compound & symmetry & method & result \\
\hline
NbZn$_2$ & P6/mmm & DFT-HSE06 & formation energy per atom -0.04 eV atom⁻¹ \\
ordered Zr$_{2.5}$Ti$_{0.5}$Sn & I4/mmm & HISS & average DOS within approximately ±0.4 eV of the Fermi level 0.810 states/eV per atom; max. Γ phonon freq. (computed cell) 199.4 cm^-1; formation energy referenced to the Pm-3m phases of Ti$_3$Sn and Zr$_3$Sn 21.72 meV/atom \\